Calculated properties

Calculations on RhO(OH) (rhodium oxyhydroxide) in Pmn21, No. 31 with r²SCAN yield an average volume per atom of 8.3 Å³/atom.